{"formula": "clean RuAl(110) slab", "case": "surface Ru atom (bonded to 6 Al and 4 Ru, and to F of the adsorbate; 0.1 Å above the adsorbate-free surface's top heavy atom; one of 3 alike) beside reacted WF6 (split into F4W (on Al and Ru) and 2 × F (on Al and Ru)), coverage 1.00 per nm²", "xc": "PBEsol ΔSCF on r2SCAN+rVV10 geometries", "remark": "its lab check passed, but had no case like this; other products may be lower", "ΔEB(Ru 3d5/2) relative to the substrate line [eV]": -0.03}